Simulation summary

O-terminated diamond (100)–LaTe interface by r2SCAN with HSE06 band edges (remark: this method failed its lab check) -> n-type barrier height 3.06 eV, p-type barrier height 2.24 eV
β-(In₀.₁₂₅Ga₀.₈₇₅)₂O₃/β-Al₀.₅In₀.₂₅Ga₁.₂₅O₃ interface (substrate: β-Al₀.₅In₀.₂₅Ga₁.₂₅O₃(010)) by a dielectric-dependent hybrid + spin-orbit coupling -> conduction-band offset (second layer minus the first layer) 0.440 eV, calculated Eg(first layer) 4.817 eV, calculated Eg(second layer) 5.135 eV
fcc Ni (100) with a HfO₂ (001) [Pbca] overlayer by r2SCAN+rVV10 (remark: an idealized interface; this method failed its lab check) -> frozen-ion inverse interfacial capacitance -0.7 m²/F, excess equivalent oxide thickness Δteq at fixed ionic positions -0.2 Å
CuZn(110) on TiO2(110) (brookite structure) by r2SCAN+rVV10 -> interlayer distance at the interface 2.08 Å
TiAl(101) on Hf-ended SrHfO3(101) (orthorhombic perovskite structure) by r2SCAN+rVV10 -> interlayer distance at the interface 1.44 Å
K in Ti by r2SCAN meta-GGA -> change in stacking fault energy per unit solute concentration -5.789 mJ/m² per at.%, SFE of the pure metal 349.498 mJ/m², excess volume per solute atom 12.694 Å³
Al₀.₈Si₀.₂O₁.₃₇N₀.₁₅ on a GaN substrate by dielectric-dependent PBE0 (remark: a learned potential made the glass) -> calculated gate dielectric bandgap 7.020 eV
rhombohedral CaCN₂ (011̄2) with a cubic Y₂O₃ (110) overlayer by r2SCAN+rVV10 -> ideal work of separation 1.53 J m⁻², shortest interatomic distance across the interface 2.32 Å, potential step due to the interface dipole -1.00 eV